The Ni_Al defect in tetragonal Ru2Al3 (space group I4/mmm, No. 139) (Wyckoff position 2a of Al) was studied in RPBE (remark: not checked against measurements), where its relative formation energy of Ni (most stable site = 0) under extreme Ru-rich conditions, at which a native defect forms at no energy cost equals 0.25 eV, its relative formation energy of Ni (most stable site = 0) under extreme Al-rich conditions, at which a native defect forms at no energy cost equals 2.86 eV and its formation energy relative to the most stable Ni site, at the midpoint of the chemical potential range equals 1.12 eV.

Ni on Al's site in Al3Ti (space group I4/mmm) (the 4d Al site, D022 structure) was studied in DFT (r2SCAN) (remark: not checked against measurements), where its relative formation energy of Ni (most stable site = 0) under extreme Al-rich conditions, at which a native defect forms at no energy cost equals 1.57 eV, its relative formation energy of Ni (most stable site = 0) under extreme Ti-rich conditions, at which a native defect forms at no energy cost equals 0.00 eV and its formation energy relative to the most stable Ni site, at the midpoint of the chemical potential range equals 0.25 eV.